Calculated properties

compound, case, theory, remark, ΔE_B(Ru 3d5/2) relative to the substrate line [eV], "Ru 3d5/2 core-level shift excluding final-state screening, relative to the same line of the substrate [eV]", Ru 3d5/2 final-state shift vs. the substrate line [eV]
clean (110)-oriented RuAl surface, "surface Ru atom (bonded to H, 6 Al and 4 Ru; level with the adsorbate-free surface's top heavy atom; one of 2 alike) beside reacted SiH3(NMe2) (split into C2H7NSi (on Al and Ru) and 2 × H (on Ru)), coverage 1.00 × 10¹⁴ cm⁻²", r²SCAN ΔSCF on r²SCAN+rVV10 geometries, "its lab check passed, but had no case like this; other products may be lower", -0.02, 0.10, -0.12